Calculated properties

Calculations on SnAg4In3 in P-6m2 with r²SCAN+SOC yield a heat of formation of 0.09 eV/atom.
Calculations on LaSnO in P4/nmm with LDA yield a heat of formation of -2.43 eV/atom.
With r2SCAN, we obtain for MgAg2SiS4 in I-42m an average volume per atom of 21.7 Å3/atom.
With rVV10, we obtain for ZnAt2 in P-3m1 an orientationally averaged effective hole mass (harmonic average) of 0.469 m_0, a shear modulus (VRH average) of 6.95 GPa, a VRH-averaged elastic modulus E of 18.90 GPa, an elastic stiffness coefficient c11 of 44.28 GPa and an elastic stiffness coefficient c12 of 23.75 GPa.